We ran DFT (LDA) on ordered LaSe1.5S0.5 [Imm2, #44] (remark: doubtful: it includes the strain energy of another functional's geometry) and found that its LaSe2–LaS2 mixing energy (Immm endmembers as reference) is 28.36 meV/atom.